Pr2Fe2O3Se2 (I4/mmm)
functional: r2SCAN
field gradient Vzz (Fe): 8.47 ×10²¹ V/m²
field gradient's asymmetry (Fe): 0.30
field gradient Vzz (Se): -3.77 ×10²¹ V/m²
field gradient's asymmetry (Se): 0.00

trigonal rubidium hexafluorozirconate (P-3m1)
functional: r2SCAN
field gradient Vzz (Rb): -1.61 ×10²¹ V/m²
field gradient's asymmetry (Rb): 0.00
quadrupole coupling size (Rb): 5.21 MHz
highest NQR line (Rb): 2.61 MHz
field gradient Vzz (Zr): 4.76 ×10²¹ V/m²
field gradient's asymmetry (Zr): 0.00